PET-OMat-S (machine-learned potential) gives PtGaSi (space group P4/nmm) a lowest zone-center optical phonon frequency (negative if imaginary) of 79.50 cm-1.
PET-OMat-S (machine-learned potential) predicts that LaY₄Al₂ (space group R-3m) has a lowest zone-center optical phonon frequency (negative if imaginary) of 68.28 cm-1.
rVV10 predicts that CoSeBr (space group Pmmn) has a lowest zone-center optical phonon frequency (negative if imaginary) of 68.85 cm-1.
PET-OMAD-S (machine-learned potential) predicts that InAlTe₃ (space group P2₁/c) has a lowest zone-center optical phonon frequency (negative if imaginary) of 19.71 cm-1.